Computed values

Na4Y2ScInSe8 (C2/m) by DFT (PBEsol) -> ΔEf -1.43 eV per atom
MgGeO3 (P21/m) by MACE-MPA-0+D3(BJ) (machine-learned potential) -> ΔEf -2.33 eV per atom; vs experiment: MgGeO3 (phase not stated): formation enthalpy = -1208.3 kJ/mol (298 K)